Calculated properties

tantalum arsenide [I4$_1$md], (110) slab, film 4.9 angstroms in thickness
functional: GGA-PBEsol
electron work function: 4.60 eV

ordered RuGe$_{0.5}$Si$_{0.5}$ [P2$_1$], (100) slab, film 14.3 angstroms in thickness
functional: GGA-PBE
electron work function: 4.61 eV

ordered In$_{0.5}$Ga$_{0.5}$N [R$\bar{3}$m], (11$\bar{2}$0) slab, film 4.7 angstroms in thickness
functional: r²SCAN
remark: doubtful
electron work function: 4.68 eV

Ag$_2$Ti$_2$SiGe [Pmn2$_1$], (100) slab, film 5.7 angstroms in thickness
functional: GGA-PBEsol
electron work function: 4.34 eV

Ti4CN3 [P4/mmm], (110) surface, 6.4 Å film
functional: LDA
electron work function: 3.44 eV

YNbSi4 [Amm2], (010) surface, 7.3 Å film
functional: RPBE
electron work function: 4.28 eV

HfTiN [Pmn21], (100) surface, 6.2 Å film
functional: GGA-PBEsol
electron work function: 3.26 eV

ordered NiSb$_{0.5}$As$_{0.5}$ [P$\bar{6}$m2], (11$\bar{2}$0) slab, film 11.3 angstroms in thickness
functional: r²SCAN
electron work function: 4.84 eV

ordered FeS$_{0.5}$Se$_{0.5}$ [P4mm], 2D form, N = 3 layers
functional: LDA
remark: doubtful
electron work function: 4.57 eV

C40 NbSi2 [P6222], (0001) surface, 6.6 Å film
functional: PW91
electron work function: 4.10 eV
experiment: NbSi2 (P6222): work function 4.18 eV (298 K)

TiWC [P3m1], (11-20) surface, 7.5 Å film
functional: GGA-PBEsol
electron work function: 3.71 eV

ReSTe [F$\bar{4}$3m], (001) slab, film 10.2 angstroms in thickness
functional: LDA
electron work function: 4.88 eV